With DFT-HSE06, we obtain for the sulfur-vacancy pair (S_C–V_Si) in 4H-SiC in P6_3mc (in its lowest form at each charge) (remark: the spin is unsure; not checked against measurements) a formation energy relative to the unstrained crystal at -1.5% hydrostatic volume strain, defect charge 0 of 159 meV, a formation energy relative to the unstrained crystal at +1.5% hydrostatic volume strain, defect charge 0 of -168 meV, a strain-induced shift in formation energy under -2% in-plane biaxial strain on (001), charge state q = 0 of 342 meV, a strain-induced shift in formation energy under +2% in-plane biaxial strain on (001), charge state q = 0 of -505 meV, a change in defect formation energy at -1% strain under uniaxial stress along [100] for charge state 0, most favorable orientation of 74 meV and a change in defect formation energy at +1% strain under uniaxial stress along [100] for charge state 0, most favorable orientation of -95 meV.